{"compound": "KPd2SiTe4", "space_group": "I-42m, No. 121", "method": "r²SCAN", "net spin moment [Bohr magnetons per atom]": 0.00}